Simulation summary

gaseous AlF3(NCMe), name: (acetonitrile)trifluoroaluminium; G0W0@ωB97X-D3(BJ)//ωB97X-D3(BJ) (remark: not checked against measurements); binding energy of occupied level 8 (counted from the highest, with levels of like energy grouped): 18.1 eV; binding energy of occupied level 9 (counted from the highest, with levels of like energy grouped): 19.7 eV; binding energy of occupied level 10 (counted from the highest, with levels of like energy grouped): 26.9 eV; binding energy of occupied level 11 (counted from the highest, with levels of like energy grouped): 31.3 eV; binding energy of occupied level 12 (counted from the highest, with levels of like energy grouped): 35.2 eV